First-principles data

Compound	System	Theory	Remark	Result
O interstitial in amorphous InGaZnO₄ (cooling rate 3 K/ps)	at a site where it rests at charge 0 as a peroxide ion, with O bonded to Zn at 1.97 Å, Ga at 2.11 Å, In at 2.29 Å, and O bonded to Zn at 2.08 Å, Zn at 2.14 Å	HSE06 (relaxed in HSE06)	a learned potential made the glass; not checked against measurements, and a related check on crystals missed; one site in one model; includes a lasting rearrangement of the glass	effective U parameter (correlation energy) -0.42 eV
fcc Cu(111) / Al4-terminated Pnma Al3Ni(011) junction	stacking from bottom to top, 20:2 coincidence cell, strain ≤ 2.1%, close-packed rows rotated by 7° from one crystal to the next	RPBE	the same calculation in r2SCAN missed its lab check; an idealized interface	Wa for Al₃Ni over Cu 2.00 J/m^2
hydroxylated monoclinic ZrO2(-111), with 4.5 bridging OH per nm²	surface Zr atom (bonded to 6 O, and to F of the adsorbate; 1.7 Å below the adsorbate-free surface's top heavy atom) beside reacted HF (split into F (on Zr) and H (on O)), coverage 0.75 per nm²	r2SCAN+rVV10	other products may be lower	shortest Zr–O bond 2.09 Å; longest Zr–O bond 2.32 Å; r(Zr_surf–F_ads) 2.03 Å
decomposition step of surface-bound cyclic CCHCH(O)CHCHCH to cyclic CCCH(O)CHCHCH plus adsorbed H on Ru(10-15)	-	r2SCAN+rVV10//rev-vdW-DF2	the same calculation in rev-vdW-DF2 missed its lab check	transition-state energy relative to the adsorbed reactant 0.20 eV
pseudomorphic Ni on V(110)	1 monolayer	r2SCAN+rVV10	the slab's magnetism may be an artefact	Φ 4.27 eV; shortest interfacial bond length to substrate V 2.36 Å; net atomic charge from Bader analysis, per first-layer atom -0.42 e; size of the outermost atomic layer's Hirshfeld spin moment, per atom 0.01 μ_B; d-band center (εd) of the topmost layer relative to EF -1.48 eV
hydrogenated amorphous silicon carbide (a-SiC:H, 42 at.% H, Si₄₀C₄₄H₆₀ cell)	reaction Si-Si + H2O → Si-OH + H-Si of one molecule with one Si-Si bond, one typical site, d(Si–Si) = 2.31 Å, attacked Si coordination 1 H + 2 C + 1 Si, leaving Si coordination 2 C + 2 Si, angles to the bond at the leaving atom 103°, 113°, 114°	PBE0-D3(BJ) on r2SCAN+rVV10 geometries	barely checked against measurements; the glass is a bond-switching model; other bonds change too; probably about 0.2 eV too low, to judge by coupled cluster on molecules	transition state energy ETS (referenced to the free gas and pristine glass) 2.45 eV; activation barrier ΔE‡ referenced to the molecule's most stable precursor state at the bond 2.68 eV
HF₂⁻-induced Si–O bond scission in Si(CH₃)(OH)₂–OSiH₃ (low-k OSG cluster model) in aqueous solution	with 3 extra explicit water molecules and 1 M etchant, via an associative route	ωB97M-V/C-PCM//B3LYP-D4	this method missed its lab check	ΔG(separated reactants → reactant complex) at 25 °C 12.8 kJ mol⁻¹; Gibbs free energy of the first transition state (Si-F bond formation and H transfer) relative to the separated reactants at 25 °C 59.8 kJ mol⁻¹; ΔG(separated reactants → intermediate adduct) at 25 °C 48.9 kJ mol⁻¹; free energy of the second transition state (Si–O bond breaking and hydrogen transfer) with respect to the isolated reactants at 25 °C 56.4 kJ mol⁻¹; Gibbs energy ΔG of the post-reactive complex relative to the reactants at infinite separation (25 °C) 8.6 kJ mol⁻¹
wurtzite AlN with Lu on 8.33% of the cation sites	(0001) film at 0% biaxial strain, one quasi-random Al44Lu4N48 cell, uniform polarization reversal through the layered hexagonal structure	DFT-LDA	the same calculation in r2SCAN+rVV10 missed its lab check; real films switch at far lower fields	intrinsic coercive field from max. dE/dP along the path, forward switching 33.9 MV/cm; intrinsic Ec from the steepest slope of the path (backward) 34.0 MV/cm
Mn substituting for Ni at the Σ3 (112)[1-10] symmetric tilt grain boundary in CsCl-type NiAl	substituting for Ni 2.4 Å from the boundary plane, one solute atom per 0.80 nm²	r2SCAN meta-GGA	not checked against measurements	solute segregation energy, referenced to a substitutional site in bulk NiAl (negative values favour segregation) -0.04 eV
gas-phase dissociative electron attachment e⁻ + HfCl4(PMe3) → HfCl4⁻ + PMe3	-	r2SCAN-D4//ωB97X-D3(BJ)	not checked against measurements	thermochemical threshold at 0 K -0.08 eV
Si₀.₅Ge₀.₅(100)-p(2×2) (clean, asymmetric-dimer model)	surface Si atom (bonded to 2 Si, and to O of the adsorbate; 0.6 Å below the adsorbate-free surface's top heavy atom) beside reacted MoO2Cl2 (split into ClMoO2 (on Ge and Si) and Cl (on Si)), at a coverage of 0.82/nm²	r2SCAN on r2SCAN+rVV10 geometries	one random arrangement of the alloy; other products may be lower	Bader charge on Si in the ground state 0.50 e; Bader charge of Si with the core hole (hole charge included) -0.05 e
hydroxylated monoclinic HfO2(-111), with 2.3 terminal OH and 2.3 bridging OH per nm²	band of the O-H stretch of OH bonded to two Hf (the lower in wavenumber of 2 such; one mode per cell) at the reacting site after the step O-HfCl3* + H2O → O-HfCl2(OH)* + HCl (earlier: HfCl4 binds at O-H and loses Cl as HCl), 1.3 nm² cell	rev-vdW-DF2	such values missed their lab check in r2SCAN+rVV10; the product may have lower forms	wave number (harmonic) 3600 1/cm
a-Si₃N₄ surface bearing 4.3 NH₂ groups and 4.3 NH groups per nm²	WCl5 adsorbed on a full inhibitor layer of acetic acid (bound by AcOH + NH2* → C2H3O2* + NH3; 4.3 per nm²), less one molecule per cell,, slab cell with a surface area of 1.16 nm²	r2SCAN+rVV10	not checked against measurements; one patch of a glass that a learned potential made; the slab has a lower form	energy change on adsorption of the intact molecule (negative if bound) -1.32 eV
the gas-phase reaction BiMe2(OH) → BiMe2 + OH	-	CCSD(T)//PBE0-D3(BJ)	not checked against measurements	bond dissociation enthalpy (BDE) at 298 K 304.8 kJ mol⁻¹
gas-phase electron-impact dissociative ionization SiCl₃(NCO) + e⁻ → NCO⁺ + SiCl₃ + 2e⁻	-	B2GP-PLYP-D3(BJ)//ωB97X-D3(BJ)	not checked against measurements	thermochemical threshold at 0 K 16.87 eV
unsupported (101) slab of rutile SnO₂ (space group P42/mnm) containing 6 cation layers	2 N substituted for 3 O, 1× per 27 Å² surface cell on each side	r2SCAN on r2SCAN+rVV10 geometries	not checked against measurements	surface energy (mean of both faces, relative to the crystal and free NH3 and H2O at 0 K) 4.2 J/m^2; energy relative to the bulk rutile (P42/mnm) phase and free NH3 and H2O at 0 K 1198.7 meV per cation; reaction energy ΔE of the bare slab with NH₃, giving off H₂O, per 3 O removed and 2 N incorporated (ΔE < 0 favourable) 4.269 eV; abs. face-to-face vacuum-level offset 0.00 eV
aqueous-phase oxidation of Si(OH)₂F-H at the Si-H bond by the HO₂⁻ anion	3 additional explicit water molecules, 1 M etchant, stepwise oxidation	ωB97M-V/SMD//B3LYP-D4	this method missed its lab check	relative electronic energy of the pre-reactive complex (separated reactants set to zero) -85.9 kJ mol⁻¹; electronic energy of the Si–O bond-forming first transition state with respect to the separated reactants -55.1 kJ mol⁻¹; ΔEel(separated reactants → intermediate adduct) -96.1 kJ mol⁻¹; ΔEel(separated reactants → product complex) -532.2 kJ mol⁻¹
gas-phase dissociative electron attachment e⁻ + GeMe2(vinyl) → GeMe(vinyl) + CH3⁻	-	PBE0-D3(BJ)//ωB97X-D3(BJ)	not checked against measurements	thermochemical threshold at 0 K 2.14 eV
Cs–Pb pair (neutral atoms, isolated)	positive sign corresponds to δ+ on Pb, lowest electronic state obtained	scalar-relativistic r2SCAN	-	μ(R = 0.4 Å) -3.17 D; μ(R = 0.45 Å) -3.72 D; μ(R = 0.5 Å) -3.07 D; μ(R = 0.6 Å) -1.65 D; μ(R = 0.7 Å) -0.05 D; μ(R = 0.8 Å) 1.26 D
[WO(O₂)₂(H₂O)₂] dissolved in water	distorted pentagonal bipyramidal, singlet, ligand bound by 4 O; ligand, in any protonation state: peroxide	ωB97M-V/SMD//B3LYP-D4 with no outer waters	-	partial charge on W from IAO population analysis 2.06 e; average IAO charge per O₂ ligand -0.91 e; mean IAO partial charge on the H₂O ligands 0.20 e; oxo ligand charge (IAO) -0.63 e; max q_IAO(H) 0.463 e
an isolated pair of neutral Na and Tl atoms	lowest electronic state found, spin-unrestricted	scalar-relativistic r2SCAN	-	number of unpaired electrons (nα − nβ) at r = 0.25 Å 2; number of unpaired electrons (nα − nβ) at r = 0.3 Å 0.00; number of unpaired electrons (nα − nβ) at r = 0.35 Å 2; number of unpaired electrons (nα − nβ) at r = 0.4 Å 2; number of unpaired electrons (nα − nβ) at r = 0.45 Å 2; number of unpaired electrons (nα − nβ) at r = 0.5 Å 2
Kr–Lu pair (neutral atoms, isolated)	Φ = V/VC, with VC the bare-nucleus Coulomb repulsion, lowest electronic state found	scalar-relativistic r2SCAN	not checked against measurements	screening function at an interatomic distance of 0.8 Å 0.0115; screening function at an interatomic distance of 0.9 Å 0.00812; screening function at an interatomic distance of 1 Å 0.00578; screening function at an interatomic distance of 1.1 Å 0.00419; screening function at an interatomic distance of 1.2 Å 0.00306; screening function at an interatomic distance of 1.3 Å 0.00226
the aqueous reaction H3PO4 + Ge(OH)3(NH2) → NH3 + P(O)(OH)2(OGe(OH)3)	undissociated molecules at 1 mol/L in pure water, no explicit solvent	LC-ωPBE-D3(BJ)/SMD//B3LYP-D4	checked against only a few measurements	Gibbs free energy change for the reaction at 25 °C -14.9 kJ mol⁻¹
amorphous In-Ga-Zn-O (In:Ga:Zn = 3:1:2)	O atom (bonded to 1 In and 2 Zn; 3.12 Å from the defect) at an O vacancy holding one H (charge -1; as H on metal; the missing O was bonded to 1 In, 1 Ga and 2 Zn; nearest metals Zn at 1.9 Å, Ga at 1.9 Å, Zn at 2.4 Å, In at 3.2 Å and Ga at 3.4 Å)	r2SCAN meta-GGA	such values missed their lab check; a learned potential made the glass; it may ionize in a larger cell; metals trap two of the electrons, and in HSE06 such forms are almost never as stable as charge +1	¹⁷O quadrupolar coupling constant C_Q 4.78 MHz; quadrupole asymmetry parameter η 0.79